Calculated properties

According to scalar-relativistic r2SCAN, a pair of neutral Ar and Lu atoms in vacuum (putative electronic ground state) has a relative energy E_rel of the second-lowest vs. the lowest electronic configuration found at 2.2 Å of 0.06 eV, a relative energy E_rel of the second-lowest vs. the lowest electronic configuration found at 2.6 Å of 0.04 eV, a relative energy E_rel of the second-lowest vs. the lowest electronic configuration found at 2.8 Å of 0.06 eV, a relative energy E_rel of the second-lowest vs. the lowest electronic configuration found at 3 Å of 0.07 eV, a relative energy E_rel of the second-lowest vs. the lowest electronic configuration found at 3.25 Å of 0.06 eV and a relative energy E_rel of the second-lowest vs. the lowest electronic configuration found at 3.5 Å of 0.05 eV.

According to scalar-relativistic r2SCAN, a pair of neutral Mn and W atoms in vacuum (putative electronic ground state) has a relative energy E_rel of the second-lowest vs. the lowest electronic configuration found at 0.3 Å of 0.69 eV, a relative energy E_rel of the second-lowest vs. the lowest electronic configuration found at 0.4 Å of 0.11 eV, a relative energy E_rel of the second-lowest vs. the lowest electronic configuration found at 0.45 Å of 0.04 eV, a relative energy E_rel of the second-lowest vs. the lowest electronic configuration found at 0.5 Å of 0.12 eV, a relative energy E_rel of the second-lowest vs. the lowest electronic configuration found at 0.6 Å of 0.12 eV and a relative energy E_rel of the second-lowest vs. the lowest electronic configuration found at 0.7 Å of 0.03 eV.

According to scalar-relativistic r2SCAN, a pair of neutral Sb and Pb atoms in vacuum (putative electronic ground state) has a relative energy E_rel of the second-lowest vs. the lowest electronic configuration found at 0.45 Å of 0.67 eV, a relative energy E_rel of the second-lowest vs. the lowest electronic configuration found at 0.5 Å of 0.10 eV, a relative energy E_rel of the second-lowest vs. the lowest electronic configuration found at 0.6 Å of 0.49 eV, a relative energy E_rel of the second-lowest vs. the lowest electronic configuration found at 0.7 Å of 0.37 eV, a relative energy E_rel of the second-lowest vs. the lowest electronic configuration found at 0.8 Å of 0.12 eV and a relative energy E_rel of the second-lowest vs. the lowest electronic configuration found at 0.9 Å of 0.28 eV.

At the scalar-relativistic r2SCAN level, a pair of neutral K and Se atoms in vacuum (putative electronic ground state) shows a relative energy E_rel of the second-lowest vs. the lowest electronic configuration found at 2.4 Å of 0.29 eV.